Computed values

When RbBr3 (Pnma, no. 62) is calculated with r2SCAN, the net moment is 0.00 μB/atom.

When calcite-type MgCO3 is calculated with PBE0, the net moment is 0.00 μB/atom.

When La2InSe4Br (Pbam, no. 55) is calculated with r2SCAN, the net moment is 0.00 μB/atom.

When CrBTeO5 (P21/m, no. 11) is calculated with r2SCAN+U, the net moment is 0.00 μB/atom.

When S3O3F8 (P1, no. 1) is calculated with r2SCAN+D4, the net moment is 0.00 μB/atom.

We ran r2SCAN on LaNpIr3In (P-3m1, no. 164) and found that its net moment is 0.00 μB/atom.

When MoAl9 (P63/m, no. 176) is calculated with r2SCAN, the net moment is 0.00 μB/atom.

When Mg3CrSe4 (Pm-3m, no. 221) is calculated with r2SCAN, the net moment is 0.50 μB/atom.